Computed values

We ran r²SCAN+rVV10 on a 2D slab of trigonal InGaS₂ (P3̄m1, #164) (number of layers: 2) and found that its cleavage energy is 0.3 J/m².
When a neutral Al-site vacancy (site 1 of 2) in tetragonal zinc aluminum selenide (I4̄, #82) (35-atom supercell) is calculated with PBEsol, the net spin moment of the cell is 1 μB and the largest spin moment on one atom is 0.405 μB.
When InBP2 (R3m) is calculated with vdW-DF-cx, the density of states within about 0.2 eV of the Fermi level is 0.073 states/eV per atom.
When the monoclinic KCu₃S₂(100) surface (C2/m, #12) (film thickness 6.6 Å) is calculated with BLYP (remark: doubtful: it includes the strain energy of another functional's geometry), the surface energy is 0.3 J/m².